Simulation summary

DFT (LDA) predicts that Sc4Ti4Si3Ge [I4mm] (remark: doubtful: it includes the strain energy of another functional's geometry) has an energy of mixing from ScTiSi and ScTiGe in the P4/nmm structure of -0.203 meV/atom.